| Crystal | Symmetry | Case | Functional | Remark | Substitution energy [eV] |
|---|---|---|---|---|---|
| Fe5Ge3 | C2/c | Mo substituting for Fe (site 1 of 3), 1 in 20 | PBEsol | - | 0.83 |
| Sn₃Ti₅ | No. 193 | Pb incorporated on the Ti sublattice (Pb_Ti) (8-fold site), 1 in every 20 substituted | PBEsol | - | 3.04 |
| GeNiPd | No. 129 | Sb incorporated on the Pd sublattice (Sb_Pd), 1 in every 8 substituted | LDA | doubtful: it includes the strain energy of another functional's geometry | 3.34 |
| Ag₄Ba₂Bi₃Sb | No. 21 | Pb incorporated on the Bi sublattice (Pb_Bi) (5-fold site), 1 in every 9 substituted | HSE06 | - | 0.72 |
| Na2MgAlF7 | Imma | Cl substituting for F (next to 1 Al), 1 in 28 | PBEsol | - | 2.53 |
| cubic antiperovskite BiNSr₃ | - | Ge incorporated on the N sublattice (Ge_N), 1 in every 7 substituted | HSE06 | doubtful: it includes the strain energy of another functional's geometry | 2.91 |
| F₂Sr₂Te₂Zn | No. 115 | In incorporated on the Zn sublattice (In_Zn), 1 in every 4 substituted | r2SCAN+rVV10 | - | 1.25 |
| MoS₈SnW₂ | No. 25 | Ta incorporated on the W sublattice (Ta_W) (site 1 of 2), 1 in every 4 substituted | LDA | doubtful: it includes the strain energy of another functional's geometry | -1.01 |
| PbSi₃ | No. 115 | Al incorporated on the Pb sublattice (Al_Pb), 1 in every 8 substituted | LAK | doubtful: it includes the strain energy of another functional's geometry | -0.82 |
| Mo₃RbS₃ | No. 176 | Cs incorporated on the Rb sublattice (Cs_Rb), 1 in every 4 substituted | r2SCAN+SOC | - | -0.08 |
| O₂Ru | No. 205 | W incorporated on the Ru sublattice (W_Ru), 1 in every 8 substituted | SG4 | - | -2.35 |
| C-type O₃Y₂ | - | Sn incorporated on the Y sublattice (Sn_Y) (site 1 of 2), 1 in every 16 substituted | r2SCAN+D3(BJ) | - | 6.97 |
| CSi | No. 156 | Co incorporated on the Si sublattice (Co_Si) (site 4 of 5), 1 in every 20 substituted | HSE06 | - | 3.96 |
| AlLaNiPt | No. 160 | Ga incorporated on the Al sublattice (Ga_Al), 1 in every 8 substituted | SevenNet-0 (machine-learned potential) | - | 0.10 |
| ordered NbS₀.₅Se₁.₅ | No. 187 | Sb incorporated on the Nb sublattice (Sb_Nb) (site 1 of 3), 1 in every 12 substituted | MACE-MPA-0 (machine-learned potential) | doubtful: it includes the strain energy of another functional's geometry | 3.41 |
| NSi₃Zr₅ | No. 193 | Sb incorporated on the Si sublattice (Sb_Si), 1 in every 12 substituted | rVV10 | doubtful: it includes the strain energy of another functional's geometry | 0.69 |